DFT results

[PBEsol+SOC] YScSb2, (001)-oriented slab, approx. thickness: 8 Å, orientation: {110} (parent cubic basis): density of states within about 0.2 eV of the Fermi level = 0.274 states/eV per atom
[DFT (PBEsol)] Au2CuIn in #139: density of states within about 0.2 eV of the Fermi level = 0.277 states/eV per atom, mean Fermi velocity = 13.24 10⁵ m/s, shear modulus (Hill average) = 19.54 GPa, Young's modulus (Hill average) = 55.98 GPa, elastic constant C11 = 155.4 GPa, elastic constant C12 = 120.2 GPa
[DFT (r2SCAN)] Ti2Au3 in #129: density of states within about 0.2 eV of the Fermi level = 0.456 states/eV per atom, spin polarisation near the Fermi level = 17.86 %, largest spin moment on one atom = 0.447 μB
[DFT (PBEsol)] Ti6CN2(001) surface in #136, 9.1 Å thick film: density of states within about 0.2 eV of the Fermi level = 0.883 states/eV per atom
[DFT (PBEsol)] Sn3Te(110) surface in #123, 9.2 Å thick film (remark: doubtful): density of states within about 0.2 eV of the Fermi level = 0.536 states/eV per atom
[hybrid DFT (HSE06)] Ni2CuAl4(11-20) surface in #166, 6.1 Å thick film: density of states within about 0.2 eV of the Fermi level = 0.306 states/eV per atom
[DFT (r2SCAN)] SnGe3 in #25: density of states within about 0.2 eV of the Fermi level = 0.032 states/eV per atom
[optPBE-vdW] La6AgIn5(010) surface in #65, 8.2 Å thick film: density of states within about 0.2 eV of the Fermi level = 1.254 states/eV per atom
[r2SCAN+rVV10] HfPtSe3Te in #12, atomically thin sheet, 1 monolayer: density of states within about 0.2 eV of the Fermi level = 0.186 states/eV per atom
[rev-vdW-DF2] ZrAgAl(11-20) surface in #194, 9.1 Å thick film: density of states within about 0.2 eV of the Fermi level = 1.038 states/eV per atom
[optB88-vdW] Ti2VO6(100) surface in #58, 9.3 Å thick film: density of states within about 0.2 eV of the Fermi level = 0.259 states/eV per atom, spin polarisation near the Fermi level = 99.39 %, largest spin moment on one atom = 1.482 μB
[HSE12+SOC] TaRhCoZn in #119: density of states within about 0.2 eV of the Fermi level = 0.241 states/eV per atom, mean Fermi velocity = 7.528 10⁵ m/s
[MS-B86bl] CaLa(110) surface in #129, 10.5 Å thick film (remark: doubtful): density of states within about 0.2 eV of the Fermi level = 1.408 states/eV per atom
[HSE12s] Fe2CoPdNi2, (100)-oriented slab, roughly 11 angstroms thick, using the ordered phase's crystallographic axes, outermost nickel atoms replaced by manganese: density of states within about 0.2 eV of the Fermi level = 0.284 states/eV per atom, spin polarisation near the Fermi level = -17.64 %, largest spin moment on one atom = 4.373 μB
[rVV10] Ag2BrCl3 in #6, atomically thin sheet, 3-layer slab: density of states within about 0.2 eV of the Fermi level = 0.835 states/eV per atom
[DFT (r2SCAN)] Fe5Sn(010) surface in #12, 8.2 Å thick film: density of states within about 0.2 eV of the Fermi level = 0.537 states/eV per atom, spin polarisation near the Fermi level = -42.69 %, largest spin moment on one atom = 2.980 μB
[DFT (PBEsol)] Co2NiAl3(101) surface in #123, 10.7 Å thick film: density of states within about 0.2 eV of the Fermi level = 0.752 states/eV per atom
[DFT (r2SCAN)] Co2AgAl4 in #166: density of states within about 0.2 eV of the Fermi level = 0.421 states/eV per atom, spin polarisation near the Fermi level = -32.51 %, largest spin moment on one atom = 0.969 μB
[hybrid DFT (HSE06)] V4W3Mn(110) surface in #123, 4.2 Å thick film: density of states within about 0.2 eV of the Fermi level = 0.958 states/eV per atom
[DFT (PBEsol)] ScPd3Au3(10-11) surface in #148, 11.8 Å thick film: density of states within about 0.2 eV of the Fermi level = 0.472 states/eV per atom
[r2SCAN+SOC] V8Au in #139: density of states within about 0.2 eV of the Fermi level = 0.958 states/eV per atom
[v2-sregTM] Nb2Te3(100) surface in #12, 6.2 Å thick film: density of states within about 0.2 eV of the Fermi level = 0.530 states/eV per atom
[HSE12s+SOC] HfTaB4 in P6/mmm, (11-20) surface, 9.3 Å film: density of states within about 0.2 eV of the Fermi level = 0.122 states/eV per atom
[r2SCAN+SOC] SrIrCuZn in #160: density of states within about 0.2 eV of the Fermi level = 0.422 states/eV per atom, mean Fermi velocity = 4.729 10⁵ m/s